Task: estimate the r2SCAN result for neutral v_F (6-fold site) in CuRbF3 (P4/mbm) (supercell size: 30 atoms).
Answer: mean outward shift of the defect site's first shell of neighbours -0.002 Å and largest shift of a host atom 0.414 Å

Task: estimate the r2SCAN result for a neutral Cd vacancy (site 1 of 3) in MgCd3S3Se (Pm) (32-atom cell).
Answer: mean outward shift of the defect site's first shell of neighbours -0.085 Å and largest shift of a host atom 0.278 Å

Task: estimate the r2SCAN result for a neutral Mg vacancy in Ca3MgAg2 (P4/mmm) (24-atom cell).
Answer: mean outward shift of the defect site's first shell of neighbours -0.003 Å and largest shift of a host atom 0.043 Å

Task: estimate the r2SCAN result for neutral v_Ni in NiMnCa3O6 (R-3c) (supercell size: 44 atoms) (remark: not the ground state).
Answer: mean outward shift of the defect site's first shell of neighbours 0.125 Å and largest shift of a host atom 0.168 Å

Q: What does r2SCAN give for a neutral Ge-on-Co antisite in CoNiZnGe (F-43m) (32-atom cell)?
A: The mean outward shift of the defect site's first shell of neighbours is 0.098 Å and the largest shift of a host atom is 0.129 Å.

Q: What does r2SCAN give for a neutral Si-on-Ni antisite in CoNiCuSi (F-43m) (32-atom cell)?
A: The mean outward shift of the defect site's first shell of neighbours is 0.056 Å and the largest shift of a host atom is 0.132 Å.

Task: estimate the HSE06 result for neutral v_Se (site 4 of 7) in Al4BaSe7 (Pc) (supercell size: 24 atoms).
Answer: mean outward shift of the defect site's first shell of neighbours -0.370 Å and largest shift of a host atom 0.722 Å

Q: What does r2SCAN give for neutral v_O (next to 1 Mn and 2 Ti) in MnTiO4 (Cccm) (supercell size: 36 atoms)?
A: The mean outward shift of the defect site's first shell of neighbours is 0.229 Å and the largest shift of a host atom is 0.321 Å.

Q: What does r2SCAN give for neutral Sr_Ba (next to 3 Ba, 12 Mg and 1 Sr) in Mg8SrBa3 (P3m1) (supercell size: 36 atoms)?
A: The mean outward shift of the defect site's first shell of neighbours is -0.027 Å and the largest shift of a host atom is 0.049 Å.

Task: estimate the r2SCAN result for a neutral P-on-Pd antisite in LaPd4P2 (P42/mnm) (28-atom cell).
Answer: mean outward shift of the defect site's first shell of neighbours 0.002 Å and largest shift of a host atom 0.539 Å

Task: estimate the r2SCAN result for neutral v_Ge in Fe5Ge (P-3m1) (supercell size: 36 atoms).
Answer: mean outward shift of the defect site's first shell of neighbours -0.150 Å and largest shift of a host atom 0.150 Å

Q: What does PBEsol give for neutral Al_Ga in AlGa2InAs4 (C2/m) (supercell size: 32 atoms)?
A: The mean outward shift of the defect site's first shell of neighbours is -0.034 Å and the largest shift of a host atom is 0.043 Å.

Task: estimate the r2SCAN result for neutral v_Pd (next to 2 Au, 2 Fe and 8 Pd) in AuPd6Fe2 (Fmmm) (supercell size: 27 atoms).
Answer: mean outward shift of the defect site's first shell of neighbours -0.027 Å and largest shift of a host atom 0.139 Å

Task: estimate the PBEsol result for neutral v_Bi (next to 2 Bi, 1 Sb and 3 Sn) in Sn3SbBi3 (P-1) (supercell size: 28 atoms).
Answer: mean outward shift of the defect site's first shell of neighbours -0.426 Å and largest shift of a host atom 1.679 Å

Task: estimate the r2SCAN result for neutral v_N (next to 1 Cr and 5 Ti) in CrTi2CN2 (I4mm) (supercell size: 30 atoms) (remark: not the ground state).
Answer: mean outward shift of the defect site's first shell of neighbours 0.091 Å and largest shift of a host atom 0.115 Å

Task: estimate the r2SCAN result for neutral v_Zn (site 1 of 2) in Zn2Co2Ir2TiHf (P-4m2) (supercell size: 32 atoms).
Answer: mean outward shift of the defect site's first shell of neighbours -0.005 Å and largest shift of a host atom 0.036 Å

Q: What does PBEsol give for neutral Ru_Ga in GaRu (P4/mmm) (biaxially strained by -1.5% in the (001) plane, cell of 32 atoms)?
A: The mean outward shift of the defect site's first shell of neighbours is 0.013 Å and the largest shift of a host atom is 0.026 Å.

Task: estimate the r2SCAN result for neutral v_Ag (next to 11 Ag and 1 Pd) in Ag8Pd (I4/mmm) (supercell size: 27 atoms).
Answer: mean outward shift of the defect site's first shell of neighbours -0.029 Å and largest shift of a host atom 0.054 Å

Q: What does r2SCAN give for a neutral Nb-on-Ru antisite in NbRuIr2 (P4/mmm) (32-atom cell)?
A: The mean outward shift of the defect site's first shell of neighbours is 0.036 Å and the largest shift of a host atom is 0.092 Å.

Q: What does r2SCAN give for neutral v_Po in YFrPo2 (P63/mmc) (supercell size: 32 atoms)?
A: The mean outward shift of the defect site's first shell of neighbours is 0.086 Å and the largest shift of a host atom is 0.088 Å.

Task: estimate the r2SCAN result for neutral Y_In in Sn2InY2 (P4/mbm) (supercell size: 30 atoms).
Answer: mean outward shift of the defect site's first shell of neighbours -0.072 Å and largest shift of a host atom 1.278 Å

Q: What does r2SCAN give for neutral v_Zn (site 5 of 7) in Zn7CdS6Se2 (P1) (supercell size: 32 atoms)?
A: The mean outward shift of the defect site's first shell of neighbours is -0.069 Å and the largest shift of a host atom is 0.205 Å.

Q: What does r2SCAN give for a neutral Au vacancy (site 2 of 5) in TaAu5 (Amm2) (36-atom cell)?
A: The mean outward shift of the defect site's first shell of neighbours is -0.062 Å and the largest shift of a host atom is 0.105 Å.

Task: estimate the r2SCAN result for neutral v_Au in Au4Pt (I4/m) (supercell size: 30 atoms).
Answer: mean outward shift of the defect site's first shell of neighbours -0.054 Å and largest shift of a host atom 0.124 Å